Calculations on Ti₄CP₂N (space group P3̄m1) with HSEsol yield a DOS within ~0.2 eV of EF of 0.342 states/eV per atom.

With GGA-PBEsol, we obtain for CuNiCo₄ (space group F4̄3m) a mean atomic volume of 11.2 Å³/atom.

Calculations on TaTi5C3 (space group P31m) with HSE06 yield a calculated E_gap of 0.00 eV.

Calculations on Cu₂TlAlTe₄ (space group I4̄2m) with r2SCAN+D3(BJ)-ATM yield an E_form of -0.27 eV per atom.

Calculations on NaIrSSe (space group R3m) with LMBJ yield a me* of 0.48 m_e.

Calculations on CsRb₂BiF₆ (space group R3) with GGA-PBEsol yield a stiffness matrix element C33 of 21.72 GPa, a stiffness matrix element C44 of 9.07 GPa, a polycrystalline Poisson's ratio ν (Hill average) of 0.342, a longitudinal sound velocity vl (polycrystalline) of 2.761 km/s, an aggregate shear-wave velocity VS of 1.354 km/s and a Debye temperature from elastic constants of 158.3 K.

With HSE12s, we obtain for MgTiPtPd (space group F4̄3m) a lowest zone-centre optic mode frequency (negative when imaginary) of 88.77 cm-1.

Calculations on GdNbO₄ (gadolinium orthoniobate) (space group P2/c) with r²SCAN yield a maximum site-projected spin moment of 6.932 μB.

Calculations on Ba₃SiSe₃SO (space group Cm) with r2SCAN+D3(BJ)-ATM yield a static dielectric constant κ of 12.1.

Calculations on TiCo₂Sn (space group Fm3̄m) (in the unit cell of HfCo₂Sn) with PBEsol+DMFT yield a maximum dynamically screened moment of a d shell in the paramagnetic state of 0.670 μB, a largest equal-time local magnetic moment of any d shell of 1.602 μB and a mass enhancement m*/m of 2.366.

With mBEEF, we obtain for AlBP₂ (space group R3m) (at 8 GPa) a mean atomic volume of 14.9 Å³/atom.

Calculations on Sn₃Si₄C₃ (space group R3m) with PET-OMat-S (machine-learned potential) (remark: without LO-TO splitting) yield a highest-frequency Γ mode without LO–TO splitting of 811 cm-1.

With r²SCAN, we obtain for AgSO₄ (silver(II) sulphate) (space group P1̄) (+3% equibiaxial strain in (010), other strain components zero) a lowest zone-centre optic mode frequency (negative when imaginary) of 59.64 cm-1.

Calculations on SiZrCN (space group R3m) (in the unit cell of AlZrCN) with HSE06 yield a calculated E_gap of 0.00 eV.

Calculations on TiTaAlC (space group P6̄m2) with GGA-PBEsol yield an ab-plane electron-phonon resistivity at room temperature of 16.92 micro-ohm cm, a phonon-induced electrical resistivity in the c direction at room temperature of 32.24 micro-ohm cm, a λ of 0.195 and an electron MFP at room temperature of 10.56 nm.

With LDA, we obtain for LiSrP (space group P-6m2) (+1.2% biaxial strain in the (11-20) plane) a mean atomic volume of 21.5 Å³/atom.